DFT results

- Sr6SeTe5 in C2/m, neutral Sr vacancy (site 1 of 2), 36-atom cell, from the pure elements: SevenNet-l3i5 (machine-learned potential) ΔE_f 3.85 eV
- magnesium rhodium palladium boride MgRh2PdB in P4/mmm, neutral boron vacancy, 30-atom simulation cell, with respect to the elemental phases: BEEF-vdW (remark: doubtful: it includes the strain energy of another functional's geometry) ΔE_f 0.81 eV
- Zr3AgZn2 intermetallic in P4/mmm, neutral zinc vacancy, 24-atom simulation cell, with respect to the elemental phases: r2SCAN+SOC (remark: doubtful: it includes the strain energy of another functional's geometry) ΔE_f 1.89 eV
- Pd4La2As3P in P-4m2, neutral palladium vacancy (site 2 of 3), 40-atom simulation cell, with respect to the elemental phases: PET-MAD-S 1.6 (machine-learned potential) ΔE_f 0.91 eV
- barium iron nickel phosphide BaFeNiP2 in C2, neutral nickel vacancy, 30-atom simulation cell, with respect to the elemental phases: r2SCAN ΔE_f 1.72 eV
- titanium zirconium carbide Ti4Zr2C5 in R-3m, neutral titanium interstitial, 33-atom simulation cell, with respect to the elemental phases: LDA (remark: doubtful: it includes the strain energy of another functional's geometry) ΔE_f 0.81 eV
- SnGe2Si3N8 in R3m, neutral nitrogen vacancy (next to 3 Si and 1 Sn), 28-atom simulation cell, with respect to the elemental phases: LDA (remark: doubtful: it includes the strain energy of another functional's geometry) ΔE_f 3.46 eV
- Y3Cu7Zn2 intermetallic in C2/m, neutral yttrium vacancy (16-fold site), 36-atom simulation cell, with respect to the elemental phases: r2SCAN ΔE_f 1.53 eV
- Ca5Zn2Al intermetallic in Fmmm, neutral aluminum vacancy, 32-atom simulation cell, with respect to the elemental phases: r2SCAN+D3(BJ) ΔE_f 1.15 eV
- Au2Cu4Sn5Bi in P3m1, neutral Au vacancy (site 1 of 2), 36-atom cell, from the pure elements: PET-MAD-S 1.6 (machine-learned potential) ΔE_f 1.08 eV
- TeS in P212121, neutral sulfur vacancy (site 1 of 2), sulfur-rich, 32 atoms/cell: rVV10 ΔE_f 0.47 eV
- zirconium tantalum tungsten carbide ZrTa2WC4 in I-4m2, neutral zirconium vacancy, 32-atom simulation cell, with respect to the elemental phases: r2SCAN ΔE_f 4.12 eV